Computed values

At the HSE06 hybrid DFT level, the (010) surface of HfO2 (Pbcn) (11.4 Å film) shows a mean nearest-neighbour (NN) spacing of 2.005 Å, a slab thickness between the outermost nuclei of 10.19 Å and a closest atom–atom distance of 1.954 Å.
According to r2SCAN meta-GGA, W substituting for Mo in Mo2RhCo (P4/mmm) (1 in 16) has a lattice constant a of 3.782 Å, a lattice parameter c of 3.812 Å, a mean dopant–neighbour distance over the 12 closest atoms of 2.681 Å and a ΔV_atom/V_atom of 0.075 %.
At the r2SCAN meta-GGA level, the Ba_Cs defect in AuCsNH3 (C2/c) (1 of 8 replaced) (remark: doubtful) shows a M_tot per cell of 0.166 μB and a max. atomic spin moment m_s of 0.008 μB.
According to GAM, the (110) surface of InAl5 (P4/mmm) (6.3 Å film) has a calculated bandgap of 0.00 eV.
At the MS0 level, a two-dimensional structure of PdPt2Se6 (P-31m) (1L) shows an ionization energy of 5.70 eV.
At the r2SCAN meta-GGA level, a neutral Se vacancy (site 4 of 4) in Ta2NbMoSe8 (Imm2) (24-atom cell, from the pure elements) (remark: doubtful: it includes the strain energy of another functional's geometry) shows a formation enthalpy of 2.77 eV.
At the r2SCAN meta-GGA level, the Sn_V defect in VNi2AgS4 (P-42m) (1 of 4 replaced) shows a lattice constant a of 5.399 Å, a lattice parameter c of 5.888 Å, a mean dopant–neighbour distance over the 4 closest atoms of 2.391 Å and a ΔV_atom/V_atom of 3.755 %.
According to HISS, a (100)-oriented Au4BaAs2 surface (C2/m) (4.0-Å-thick slab) (remark: doubtful) has a work function of 3.86 eV.
According to r2SCAN meta-GGA, the Hf_V defect (site 2 of 4) in V4CaO10 (Pm) (1 of 8 replaced) (remark: doubtful) has a substitution energy E_sub of -1.95 eV.
At the HSE06 hybrid DFT level, Sn3Ag4Ba2Ge (Amm2) shows a calculated bandgap of 0.00 eV.
According to optPBE-vdW, Al5Ru6Ti (Cmmm) has a density of states N(E) averaged over approximately E_F ± 0.4 eV of 0.731 states/eV per atom.
According to HSEsol, a (100)-oriented Al6Ti surface (C2/m) (14.2-Å-thick slab) has a calculated bandgap of 0.00 eV.